{"compound": "gaseous SnF(NH2)3⁺", "system": "doublet, cation of: triamidofluorotin", "method": "ωB97X-D3(BJ)", "largest ∠N–Sn–N [°]": 126}
{"compound": "the reaction Cu(CH3N(CH3)CH2C(CH3)O)* → Cu* + CH3N(CH3)CH2C(CH3)O* on Cu(111)", "method": "rev-vdW-DF2", "remark": "this method missed its lab check; DFT didn't follow the whole path", "E_TS − E_IS, with the adsorbed reactant as initial state [eV]": 0.74}